{"compound": "clean (010) face of orthorhombic NiSi (Pnma, shortest axis b)", "system": "surface Ni atom (bonded to 4 Si, and to Cl of the adsorbate; 0.1 Å above the adsorbate-free surface's top heavy atom) beside intact adsorbed BCl3, coverage 0.89 per nm²", "method": "PBEsol ΔSCF on r2SCAN+rVV10 geometries", "remark": "its lab check passed, but had no case like this; the thin slab distorts; the surface is metastable, as it has a lower form; at best metastable, as a reacted form is lower", "Ni 2p3/2 core-level shift with respect to the substrate line [eV]": -0.80}